Simulation summary

With DFT-LDA, we obtain for the aluminum gallium tin telluride AlGaSn2Te2 (space group P2/m) (remark: doubtful: it includes the strain energy of another functional's geometry) an energy of mixing from GaSnTe and AlSnTe in the R-3m structure of -2.478 meV/atom.